Task: estimate the hybrid DFT (HSE06) result for the (11-20) surface of InBSb2 (space group P3m1, No. 156) (8.1 Å thick film) (remark: doubtful: this k-mesh is coarse for a metal).
Answer: VBM depth below vacuum 4.7 eV

Task: estimate the PET-MAD-S 1.6 (machine-learned potential) result for the (110) surface of LaRhGe (space group C2/m, No. 12) (8.2 Å thick film).
Answer: γ_surf 1.4 J m⁻²

Task: estimate the DFT (LDA) result for the (100) surface of Ta2Si (space group Pnma) (16.8 Å film).
Answer: electronic density of states near the Fermi level (within about 0.2 eV) 0.575 states/eV per atom

Task: estimate the HSE06+D3(BJ) result for Bi substituting for Se (site 2 of 6) in HfPt3Se6Te2 (space group P3m1) (1 in 18).
Answer: ΔE_sub 0.6 eV

Q: What does MACE-MPA-0+D3(BJ) (machine-learned potential) give for InGeS3 (space group C2/m, No. 12)?
A: The modulus of rigidity (Hill average) is 15.66 GPa, the Young's modulus (Voigt–Reuss–Hill average) is 40.66 GPa and the VRH Poisson's ratio is 0.299.

Q: What does DFT-PBEsol give for a platinum dopant on a manganese site (Pt_Mn) (11-fold site) in Mn2Ge (space group P6_3/mmc, No. 194) (on 1 of 24 sublattice sites)?
A: The ΔE_sub is -0.2 eV.

Q: What does MACE-MPA-0 (machine-learned potential) give for Li3AgBi4Zr2O8Se4 (space group C222)?
A: The ΔEf is -1.6 eV/atom.

Q: What does SevenNet-l3i5 (machine-learned potential) give for neutral antisite niobium on the tantalum sublattice (Nb_Ta) in TaNb4Si3 (space group C2/c, No. 15) (32-atom cell, μi = μi(pure element))?
A: The formation enthalpy is 0.0 eV.

Q: What does SevenNet-l3i5 (machine-learned potential) give for Ge3Sn2Pb3 (space group Fmm2, No. 42)?
A: The modulus of rigidity (Hill average) is 5.57 GPa, the Young's modulus (Voigt–Reuss–Hill average) is 15.92 GPa, the maximum zone-centre vibrational frequency of the computational cell is 200.2 cm⁻¹, the VRH Poisson's ratio is 0.429, the longitudinal sound velocity vl (polycrystalline) is 2.620 km/s and the speed of sound (shear waves, polycrystal) is 0.925 km/s.

Q: What does DFT-PBEsol give for the (100) surface of In3Al2Sb5 (space group Imm2, No. 44) (6.8 Å thick film) (remark: doubtful: the gap is so narrow that the bands may be crossed or inverted)?
A: The calculated Eg^dir is 0.276 eV.

Q: What does BEEF-vdW give for a neutral native selenium interstitial (Se_i) in Sc4As3Se (space group Pm-3m, No. 221) (32-atom cell, μi = μi(pure element)) (remark: doubtful: it includes the strain energy of another functional's geometry)?
A: The formation enthalpy is 4.0 eV.

Q: What does DFT (r2SCAN) give for NiPt3Ge2 (space group Pmc2_1, No. 26)?
A: The θD from the mean sound velocity is 215.0 K.